Calculated properties

According to rev-vdW-DF2, the band of the umbrella of SiH3 bonded to Si (one mode per cell) at the reacting site before the step SiH3* → SiH* + H2(g) (at two bonded surface atoms (Si-SiH3 and Si-H)) on Si(110) with adsorbed H covering the rest of the surface (1.3 nm² surface cell) (remark: not checked against measurements) has an IR intensity per cell from the dynamic dipole normal to the surface of 96 km/mol.
According to r2SCAN+rVV10, the band of the C-C stretch of CH2 bonded to C and Si (mixed with the C-C stretch of CH3 bonded to C; skeletal bend at Si bonded to C and three O; the higher in wavenumber of 2 such; one mode per cell) at the reacting site after the step O-H* + Si(nPr)(OMe)3 → O-Si(nPr)(OMe)2* + MeOH on α-cristobalite SiO2(101) surface with 4.9 single silanol groups per nm² (1.6 nm² surface cell) (remark: not checked against measurements; the product may have lower forms) has an IR intensity per cell from the dynamic dipole normal to the surface of 0.8 km/mol.